Computed values

Formula & Space group & Case & Method & Remark & Result \\
\hline
Ta₃WMo₈(001) surface & Immm, orthorhombic & 14.3 Å film & BLYP & - & average DOS within approximately ±0.2 eV of the Fermi level 0.723 states/eV per atom \\
YScAu₂Ga₂ & - & slab model of the (112̄0) surface, about 9 Å thick & HSE06 & - & average DOS within approximately ±0.2 eV of the Fermi level 0.369 states/eV per atom \\
VCo₃(111) surface & Pm3̄m, cubic & 4.0 Å film & PBEsol & doubtful & average DOS within approximately ±0.2 eV of the Fermi level 0.962 states/eV per atom; spin polarization around the Fermi energy -20.39 %; maximum atom-resolved spin moment 1.197 Bohr magnetons \\
Mo3CoNi2Si3 & Imm2 & (010) surface, 4.0 Å film & MS-B86bl & - & average DOS within approximately ±0.2 eV of the Fermi level 0.614 states/eV per atom \\
W4Rh5Zn & P4/mmm & (101) surface, 5.4 Å film & HSE06 & - & average DOS within approximately ±0.2 eV of the Fermi level 0.706 states/eV per atom \\
CoZnSn(100) surface & Ama2, orthorhombic & 10.3 Å film & PBEsol & - & average DOS within approximately ±0.2 eV of the Fermi level 0.690 states/eV per atom \\
Ag₂GaAl₆(100) surface & C2/m, monoclinic & 16.9 Å film & r²SCAN+SOC & - & average DOS within approximately ±0.2 eV of the Fermi level 0.420 states/eV per atom \\
ErCu₂In(110) surface & Fm3̄m, cubic & 4.6 Å film & PBEsol & - & average DOS within approximately ±0.2 eV of the Fermi level 2.360 states/eV per atom; spin polarization around the Fermi energy -76.78 %; maximum atom-resolved spin moment 2.389 Bohr magnetons \\